First-principles data

Crystal  Method  Work of separation per unit area [J/m²]  Shortest distance across the interface [Å]  Contact potential [eV]
Cmcm ZrSi2 (010) deposited on Pm-3n V3Si (100)  r2SCAN+rVV10  4.68  2.31  1.68